When hexagonal Ga₂TaNbN₄ (space group P6̄m2, hexagonal) (P6̄m2 site ordering, fraction of unlike pairs = 20%) is calculated with PBE, the energy measured from that of the P6̄m2 ordering with an unlike-pair fraction of 40% is 131.6 meV/atom.